DFT results

ordered Ga0.25Al0.75N (space group P3m1), -1.5% (0001) biaxial strain, out-of-plane dimension fixed | DFT (PBEsol) | avg. NN distance r_NN: 1.882 Å | shortest Al nearest-neighbour distance: 1.876 Å | maximum distance from Al to its first-shell neighbors: 1.888 Å
O6 Si2 Sn1 (space group C222) | r2SCAN meta-GGA | average volume per atom: 16.2 A^3/atom
Bi1 Mg3 Sb1 (space group P3m1), +1.6% isotropic strain within the (0001) plane | DFT (PBEsol) | min. optical phonon freq. at Γ (imag. as negative): 60.87 cm-1
ordered TiSi0.75Ge0.25 (space group C2/m) | DFT (PBEsol) (remark: doubtful: it includes the strain energy of another functional's geometry) | energy relative to the ordered Fmmm structure: -4.165 meV atom⁻¹